[r²SCAN] TbPt2CuGa2 (space group Cmmm, #65): shear modulus = 52 GPa, Young's modulus = 141 GPa
[HSE] Cd2SiCAs4 (space group I-4, #82): calculated band gap = 1.13 eV
[r²SCAN] hexagonal Fe3Sn: shear modulus = 51 GPa, Young's modulus = 134 GPa
[DD-r²SCANH] brookite TiO2: calculated band gap = 4.08 eV [experimental value: band gap 2.96 eV (brookite)]
[HSE] BiMn2O5 (space group Pbam): calculated band gap = 2.79 eV [experimental value: band gap 1.2 eV (approximate value)]
[RPBE] Hf2CuAs (space group P21/m, #11), (10-1) surface plane: ΔE_H (RPBE) = -0.371 eV
[r²SCAN] BaPdHf7O16 (space group P1, #1), (11-1) surface plane (remark: may be polar): surface energy γ = 1.03 J m⁻²
[r²SCANh] Sc7Al24SbN32 (space group Cm, #8), spin polarization neglected: mean atomic volume = 11.4 Å³/atom
[r²SCAN] Ho2Rh3Ga5 (space group Ibam, #72): E_form = -0.88 eV atom⁻¹
[r²SCAN] Sc4AgIn3 (space group P4/mmm, #123): bulk modulus = 75 GPa
[DD-r²SCANH with spin-orbit coupling] SrYCl5 (space group C2/c, #15): calculated band gap = 6.67 eV
[HSE] monoclinic HfO2: low-frequency dielectric constant = 17.1 [experimental value: static permittivity 17 (monoclinic)]
[r²SCAN+rVV10] BaBi2O4 (space group C2/m, #12) (remark: without LO-TO splitting): ω_max(Γ) = 662 cm⁻¹
[r²SCAN] FeSi-type RhGe, (201) surface plane: surface energy γ = 1.31 J m⁻²
[HSE] PbLa2Te4 (space group I-42d, #122): calculated band gap = 1.79 eV
[G0W0@r²SCAN (with r²SCAN's spin-orbit coupling added)] In5As3Se3 (space group Cm): calculated minimum direct band gap (G0W0+SOC) = 1.19 eV, calculated energy difference between the lowest direct and fundamental quasiparticle gaps (G₀W₀ including spin–orbit coupling) = 0.00 eV
[r²SCAN] ZnPdF6 (space group R-3, #148), (01-12) surface plane: ionisation energy = 9.49 eV
[r²SCAN+rVV10] Cu2HgSe3 (space group Cc): shear modulus = 12 GPa, Young's modulus = 33 GPa
[r²SCAN] Ta3Si2 (space group P4/mbm, #127): degree of elongation of the equilibrium particle shape = 1, equilibrium morphology flatness = 1.05, area-averaged γ of the equilibrium crystal shape (ECS) = 2.218 J m⁻², E_form (5 nm NP) = -0.335 eV atom⁻¹, ECS sphericity = 0.95
[r²SCAN] Y2Al (space group Pnma, #62), (101) surface plane (remark: on (101), next to Y): dissociation barrier of adsorbed CH4 (r2SCAN) = 0.86 eV, r2SCAN CH4(g) dissociative chemisorption barrier = 0.60 eV, ETS(CH4 dissociation, r²SCAN) = 0.60 eV
[r²SCAN] LaMoGe3 (space group P63/mmc, #194): E_form = -0.51 eV atom⁻¹
[r²SCAN] CuGeAsSe (space group R3m): E_form = -0.19 eV atom⁻¹
[r²SCAN+rVV10] TlPt2Se3 (space group P-3m1, #164), (0001) surface plane: semilocal EA = 4.21 eV, depth of the valence band maximum below the vacuum level in semilocal DFT = 4.49 eV
[r²SCAN+rVV10] Ca2Eu2Mg2N (space group I41/amd, #141): mean atomic volume = 27.8 Å³/atom